Q: What does rev-vdW-DF2 give for substitutional Rh at the Ru site 4.2 Å below the Al/Ru-terminated RuAl(110) surface (remark: this method missed its lab check on pure metals)?
A: The substitution energy of Rh for Ru relative to bulk Rh and bulk Ru is -1.00 eV.

Q: What does r2SCAN+rVV10 give for the etch step *GeBr2 + HBr(g) → *GeBr2-Br + H (on 1 O) (HBr splitting its H-Br bond; once the site has reacted with 2 HBr) on bare rutile GeO2(110) (1.07 nm² cell) (remark: not checked against measurements; sensitive to the slab's thickness)?
A: The E_ads = E(surface + reactant) − E(surface) − E(reactant) is -0.54 eV.

Q: What does r2SCAN ΔSCF on r2SCAN+rVV10 geometries give for a C atom (in a molecule with no bond to the surface; bonded to 3 H and C; one of 6 alike) of intact adsorbed 2,2,6,6-tetramethyl-3,5-heptanedione (enol) on (101) face of alpha-cristobalite SiO₂ carrying 4.9 hydroxyls per square nanometre as single silanols (coverage 0.61 per nm²) (remark: not checked against measurements)?
A: The core-level C 1s binding-energy shift (relative to C bonded to 3 H and C in gaseous Hthd, a mean over 6 such atoms) is -0.09 eV, the initial-state part of the C 1s shift (relative to C bonded to 3 H and C in gaseous Hthd, a mean over 6 such atoms) is 0.63 eV and the final-state (screening) part of the C 1s shift (relative to C bonded to 3 H and C in gaseous Hthd, a mean over 6 such atoms) is -0.72 eV.

Task: estimate the HSE06 ΔSCF on r2SCAN+rVV10 geometries result for a surface Hf atom (bonded to 6 O, and to N of the adsorbate; 1.9 Å below the adsorbate-free surface's top heavy atom) beside reacted Hf(NEtMe)4 (turned into C12H33HfN4 (with H from the slab, on Hf and O)) on hydroxylated (1̄11) surface of monoclinic HfO₂ (2.3 terminal OH/nm², 2.3 bridging OH/nm², 2.3 H₂O/nm²) (coverage 0.76 per nm²) (remark: its lab check passed, but had no case like this; other products may be lower; less sure for a transition metal in a compound).
Answer: Hf 4f7/2 chemical shift referenced to the substrate's own Hf 4f7/2 line 0.11 eV